Simulation summary

($\bar{1}$11) surface of monoclinic HfO$_2$, bare at first, then loaded with 5.3 HF per nm², surface area of 1.31 nm² per cell / r²SCAN+rVV10 (remark: a rebuilt layer, which a real surface needn't reach) / mean Bader charge (added H bonded to 1 O) 0.64 e / mean H-O bond length (added H bonded to 1 O) 0.978 Å